Simulation summary

CoV2MnMo2 (space group C2/m)
functional: DFT (r2SCAN)
transverse speed of sound in a polycrystal: 3.325 km/s
elastic Debye temperature: 472.9 K

Pd4NiIr4 (space group Imm2)
functional: PET-OMat-S (machine-learned potential)
transverse speed of sound in a polycrystal: 2.493 km/s
elastic Debye temperature: 341.5 K

InZn3Pt4Mg4 (space group P-43m)
functional: SevenNet-l3i5 (machine-learned potential)
transverse speed of sound in a polycrystal: 0.974 km/s
elastic Debye temperature: 122.4 K

Cs2NH5 (space group Cm)
functional: BLYP+D3(BJ)
remark: doubtful: it relaxed to a cell whose proportions differ from the given one's by over 8%
transverse speed of sound in a polycrystal: 1.112 km/s
elastic Debye temperature: 138.1 K

ordered YPTe0.5Se0.5 (space group P-1)
functional: PET-MAD-S 1.6 (machine-learned potential)
transverse speed of sound in a polycrystal: 2.607 km/s
elastic Debye temperature: 303.5 K

Cd3Zn3Hg6Se4Te8 (space group C2)
functional: PET-MAD-S 1.6 (machine-learned potential)
transverse speed of sound in a polycrystal: 1.509 km/s
elastic Debye temperature: 160.0 K

HfTi3C4 (space group Cmce)
functional: PET-OMat-S (machine-learned potential)
transverse speed of sound in a polycrystal: 4.540 km/s
elastic Debye temperature: 665.2 K

Al8Cu2Ag2Pt3Ni (space group Fmm2)
functional: PET-OMat-S (machine-learned potential)
transverse speed of sound in a polycrystal: 2.132 km/s
elastic Debye temperature: 290.3 K

Co2Ni5Pt3Cu6 (space group P1)
functional: EAM (force field)
transverse speed of sound in a polycrystal: 2.229 km/s
elastic Debye temperature: 328.9 K

Tl3AlNi6Y2 (space group C2/m)
functional: PET-OMat-S (machine-learned potential)
transverse speed of sound in a polycrystal: 2.148 km/s
elastic Debye temperature: 276.6 K

CsPbInBr5Cl (space group P1)
functional: SevenNet-l3i5 (machine-learned potential)
transverse speed of sound in a polycrystal: 0.966 km/s
elastic Debye temperature: 91.37 K

Pt2CoPdNi12 (space group Fmm2)
functional: PET-OMat-S (machine-learned potential)
transverse speed of sound in a polycrystal: 2.534 km/s
elastic Debye temperature: 372.2 K

Pt9Ag2Au4 (space group P-1)
functional: EAM (force field)
transverse speed of sound in a polycrystal: 1.480 km/s
elastic Debye temperature: 199.6 K

In2Al6As6BiSb (space group Cm)
functional: PET-MAD-S 1.6+D3(BJ) (machine-learned potential)
transverse speed of sound in a polycrystal: 2.551 km/s
elastic Debye temperature: 286.7 K

Mo2TiSi3Ge3 (space group C2)
functional: PET-OMat-S (machine-learned potential)
transverse speed of sound in a polycrystal: 4.115 km/s
elastic Debye temperature: 554.2 K

W2MoGe3Si3 (space group Amm2)
functional: PET-OMAD-S (machine-learned potential)
transverse speed of sound in a polycrystal: 3.869 km/s
elastic Debye temperature: 526.0 K

NbW2Rh3Al6 (space group Cmmm)
functional: PET-OMat-S (machine-learned potential)
transverse speed of sound in a polycrystal: 2.728 km/s
elastic Debye temperature: 371.2 K

Y8FeSb3Te2Se2 (space group C2/m)
functional: SevenNet-l3i5 (machine-learned potential)
transverse speed of sound in a polycrystal: 2.061 km/s
elastic Debye temperature: 225.3 K

MnCrIr6 (space group P-6m2)
functional: SevenNet-0 (machine-learned potential)
transverse speed of sound in a polycrystal: 1.961 km/s
elastic Debye temperature: 274.8 K

PtCo4 (space group I4/m)
functional: DFT-PBEsol
transverse speed of sound in a polycrystal: 2.901 km/s
elastic Debye temperature: 428.5 K

AlHg2KS4 (space group I222)
functional: DFT-PBEsol
transverse speed of sound in a polycrystal: 1.579 km/s
elastic Debye temperature: 178.7 K

Ba4Ni4SiGe7 (space group Cm)
functional: DFT (r2SCAN)
transverse speed of sound in a polycrystal: 2.354 km/s
elastic Debye temperature: 280.5 K

Zn2CaCs2Se2S2 (space group C2/m)
functional: DFT-PBEsol
transverse speed of sound in a polycrystal: 2.014 km/s
elastic Debye temperature: 221.4 K

SrPO3F (space group P21/c)
functional: DFT-PBEsol
transverse speed of sound in a polycrystal: 2.837 km/s
elastic Debye temperature: 393.8 K